Computed values

LC-ωPBE-D3(BJ)/SMD//B3LYP-D4 predicts that the aqueous oxidation of the Si-Si bond of Si(AsH2)(SiH3)(OH)-SiH3 (a cluster model of silicon with arsenic) by H2O2 (3 further explicit waters, etchant at 1 mol/L, multistep oxidation) (remark: this method missed its lab check; the change with temperature is unreliable) has a log10 k (Eyring, per bond, k in s⁻¹, 80 °C, 1 M etchant) of -7.5.
HSE06 on r2SCAN+rVV10 geometries gives monolayer SnS2 on a polar monolayer of α-In2Se3-type Ga2S3 (1×1 on 1×1 cells, the polar layer strained to fit, the polar layer's dipole towards SnS2, which lies on its fourfold side) (remark: not checked against measurements) a computed energy gap of 1.09 eV.
r2SCAN+rVV10 + SOC predicts that Ti on W's site beside O on Se's site in free-standing monolayer 2H-WSe2 (remark: such values missed their lab check) has an acceptor ionization energy (0/-1) of 0.41 eV, a charge-state transition level (0/-1) under the CBM of 1.00 eV, a Fermi-level position of the 0/-1 charge-state transition, with the vacuum level as zero of -4.68 eV, a charge-state transition level (-1/-2) referenced to the VBM of 1.37 eV, a charge-state transition level (-1/-2) under the CBM of 0.04 eV and a Fermi-level position of the -1/-2 charge-state transition, with the vacuum level as zero of -3.72 eV.
r2SCAN+rVV10 predicts that the reaction SiH2(g) + H* → SiH3* (insertion in a surface bond) at a surface Ge atom on (110) face of germanium capped with hydrogen atoms (1.36 nm² surface cell) (remark: a structure isn't fully relaxed) has a ZPE(product) − ZPE(separated reactants) of 0.16 eV.
HISS gives an N vacancy near the interface of a Si3N4 layer on the polar faces of GaN (interface 1, GaN (0001) (Ga face)/amorphous Si3N4, d = 1.2 Å into the Si3N4, site bonded to 1 Ga + 2 Si atoms) (remark: one site in one model; the same calculation in HSE06 missed its lab check) an ε(+3/+1) − E_VBM, GaN of 1.26 eV.
HSE06 on r2SCAN geometries predicts that a Ga atom (with a share of the trapped electrons; neighbours O at 1.85, 1.86 and 1.93 Å; nearest metal In at 2.73 Å; 1.71 Å from the defect) at an O vacancy (charge 0; the missing O was bonded to 2 In and 1 Ga; nearest metals In at 1.4 Å, Ga at 1.7 Å, In at 2.2 Å, Ga at 3.7 Å and Ga at 3.7 Å) in InGaZnO4 (amorphous) (remark: such values missed their lab check; a learned potential made the glass; the sign means little, as η is near 1) has a C_Q(⁷¹Ga) of 9.4 MHz and a η (EFG) of 0.86.
rev-vdW-DF2 gives the reaction CH2NH* → CH2N* + H* on Al-terminated θ-CuAl2(001) (remark: this method missed its lab check) an E_TS − E_IS, with the adsorbed reactant as initial state of 1.38 eV and an E_TS − E(gas-phase reactant) of -1.16 eV.
r²SCAN predicts that an O vacancy with added H near the interface of orthorhombic Hf0.5Zr0.5O2(100) on amorphous SiO2 (0.7 Å into the orthorhombic Hf0.5Zr0.5O2 from interface 1) (remark: one site in one model; shallow levels aren't counted; the passivant doesn't stay bonded at the defect; includes a wider rearrangement of the stack; its depth differs with its charge) has a stable charge state (E_F at VBM of orthorhombic Hf0.5Zr0.5O2) of 3 e and a stable charge q for E_F at the CBM of orthorhombic Hf0.5Zr0.5O2 of 1 e.
rev-vdW-DF2 predicts that adsorbed SiH2I on the Si-terminated (011) facet of PtSi (axes chosen so that b < a < c) has a net Bader charge of the adsorbate of 0.02 e, a ΔΦ (after minus before adsorption) at one adsorbate per 1.58 nm² of -0.24 eV and a highest harmonic wavenumber of the adsorbate of 2169 cm^-1.
r2SCAN+rVV10 gives the reaction B-N + NH3 → B-NH2 + H-N of one molecule with one B-N bond in Si28B24N54C8H10 model of amorphous SiBCN with 8 at.% hydrogen (at one 1.58 Å bond picked as typical, with the attacked B bonded to 3 N, and the leaving N to 3 B and 1 Si at angles of 103°, 106° and 136° to the bond, in the product) (remark: the glass is a bond-switching model; other bonds change too) a B–N distance for the scissile bond (attacked to departing atom) of 2.68 Å, a r(B_attacked–N_molecule) of 1.52 Å, a separation between the incoming molecule's N and the transferred H of 2.15 Å and a distance between the leaving N and the transferred H of 1.01 Å.
r2SCAN + T-matrix and Boltzmann transport predicts that an erbium substitutional on silicon in 4H-carborundum (4H structure, k site of the Si sublattice, defect charge -1, 1e20 defects per cm³, phonon-carrier scattering excluded, isotropic average) (remark: this method missed its lab check on dopants that give free carriers; the defect's scattering is probably a little low) has a κ_ph at T = 200 K of 177 W/(m·K), a κ_ph at T = 400 K of 108 W/(m·K) and a κ_ph at T = 600 K of 80.1 W/(m·K).
r2SCAN+rVV10 predicts that polar orthorhombic (Pca21) ZrO2 with Ti on 6.25% of the cation sites ((001) film at -3% biaxial strain, one quasi-random Zr30Ti2O64 cell) (remark: not checked against measurements) has an a-axis lattice constant of 5.106 Å, a lattice constant b of 4.889 Å and a c-axis length of 5.169 Å.
scalar-relativistic r2SCAN predicts that an isolated pair of neutral Si and S atoms (lowest electronic state found, relative to the separate atoms) (remark: not checked against measurements) has an interaction potential at an internuclear distance of 0.125 Å of 11284.2 eV, an interaction potential at an internuclear distance of 0.15 Å of 8263.9 eV, an interaction potential at an internuclear distance of 0.2 Å of 4797.7 eV, an interaction potential at an internuclear distance of 0.25 Å of 3015.4 eV, an interaction potential at an internuclear distance of 0.3 Å of 2031.6 eV and an interaction potential at an internuclear distance of 0.35 Å of 1457.2 eV.
r2SCAN molecular dynamics predicts that a primary Al recoil in aluminum(III) oxide (corundum structure, PKA coordinated by 6 O, 190-atom supercell at 0 K, recoil direction [0.57 0.43 -1 -0.31], 3° from the direction to a bonded neighbor, impact parameter 0.1 Å with the O atom 1.9 Å ahead) (remark: not checked against measurements) has a total formation energy of the relaxed defects left by a recoil of 39.1 eV of 11.45 eV and a total formation energy of the relaxed defects left by a recoil of 42.8 eV of 11.45 eV.
binary-encounter-Bethe (BEB) theory on Hartree-Fock orbitals with an ωB97M-V threshold gives gaseous In(O2CH)2 (name: bis(formato)indium) (remark: not checked against measurements) a Maxwellian electron-impact ionization rate coefficient at T_e = 2 eV of 2.1e-16 m³/s, a Maxwellian electron-impact ionization rate coefficient at T_e = 3 eV of 1.6e-15 m³/s, a Maxwellian electron-impact ionization rate coefficient at T_e = 5 eV of 1.1e-14 m³/s and a Maxwellian electron-impact ionization rate coefficient at T_e = 10 eV of 6.4e-14 m³/s.
r²SCAN gives an oxygen self-interstitial in monoclinic hafnium(IV) oxide (charge 0, at a 3-fold site of O, C1 symmetry, atom: the defect's O, with 1 O and 3 Hf as neighbours) an on-site force constant along the stiffest axis (all other atoms fixed) of 27.1 eV/Å², an on-site IFC (intermediate axis, other atoms fixed) of 10.3 eV/Å² and a smallest eigenvalue of the on-site force-constant matrix with all other atoms held fixed of 4.78 eV/Å².
rev-vdW-DF2//r2SCAN+rVV10 gives bis(ethylcyclopentadienyl)ruthenium adsorbed on a full inhibitor layer of hexafluoroacetylacetone (enol) (bound by Hhfac → C5HO2F6* + ½ H2; 2.7 per nm²) on Cu(111) (clean surface) (1.48 nm² supercell) (remark: not checked against measurements; the inhibitors move aside, over an unknown barrier) a non-dissociative adsorption energy (negative if bound) of -0.44 eV.
harmonic transition-state theory on r2SCAN+rVV10//rev-vdW-DF2 gives breakdown of Mo(C6H6)(CO)* into Mo(CO)* and C6H6* on an Mo(110) surface carrying a preadsorbed O layer of 8.0 atoms per nm² (surface cell area 1.12 nm²) (remark: the same calculation in rev-vdW-DF2 missed its lab check on clean surfaces' barriers; the layer rearranges into a higher form than its reference, and a lower one may exist; the barrier may be too high, as the path starts above the reactants' lowest state; only an estimate, as no saddle converged) a log10 of the forward rate constant in s⁻¹ at 200 °C of -10.5, a log10 of the forward rate constant in s⁻¹ at 300 °C of -6.4, a log10 of the forward rate constant in s⁻¹ at 400 °C of -3.6 and a 300 °C reverse rate constant per site at unit coverages, log10(k/s⁻¹) of -1.4.
LDA gives wurtzite Al0.67Sc0.33N with substitutional Zn (4.17% of cations) and substitutional O (4.17% of anions) (no applied stress, one SQS realization with cell contents Al30Sc16Zn2N46O2, uniformly poled (one domain)) (remark: not checked against measurements) an elastic constant C11 of 305 GPa, an elastic constant C12 of 163 GPa, an elastic constant C13 of 139 GPa, an elastic constant C33 of 172 GPa and an elastic constant C44 of 102 GPa.
r²SCAN gives amorphous W2C with one W atom replaced by Ir (mean value over the sites sampled) (remark: a learned potential made the glass) a Bader partial charge of iridium of -0.54 e, a Bader volume of Ir of 16.9 Å³, a magnetic moment per Ir atom of 0.0 μ_B and a nearest-neighbour distance from Ir of 2.16 Å.
r2SCAN+rVV10 predicts that a T-phase (P42/nmc) ZrO2 (101) film with 10 layers of metal ions and vacuum on both sides (indexed with a = 3.6 Å, b = 3.6 Å, c = 5.2 Å, no adsorbates) (remark: not checked against measurements) has a longitudinal surface stress along the 7.19 Å edge of the surface cell (negative if compressive) of 5.56 N/m, a surface stress σ_s perpendicular to the 7.19 Å cell vector (negative if compressive) of 4.77 N/m and a surface shear stress magnitude along the 7.19 Å cell vector of 0.04 N/m.
rev-vdW-DF2 predicts that the reaction CF3CO* → CF3* + CO* on Rh(111) (remark: not checked against measurements) has a reaction energy E_rxn, non-interacting separate adsorbates of -0.88 eV.
HSE gives nitrogen incorporated in place of oxygen in an amorphous oxide of In, Ga and Zn in the atomic ratio 1:3:2 (O site with Ga–O = 1.87 Å and In–O = 2.07, 2.07 Å before defect formation) (remark: a learned potential made the glass; not checked against measurements, and a related check on crystals missed; a single hole may be bound too weakly; one site in one model) a U_eff of 1.31 eV.
HISS + transition-state theory with a kT/h prefactor predicts that trivalent Si center back-bonded to two N atoms and one O atom near the Si(001)/Si4O5N2 interface (4.1 Å into the amorphous Si4O5N2 from interface 1, total charge 0, reaction: Si-Cl + H2O → Si-OH + HCl) (remark: one path at one site in one model; an end point may not be fully relaxed; the path dips below its start; not checked against measurements) has a log10 of the ZPE-corrected forward rate constant in s⁻¹ at 125 °C of 3.6 and a log10 of the ZPE-corrected forward rate constant in s⁻¹ at 400 °C of 7.6.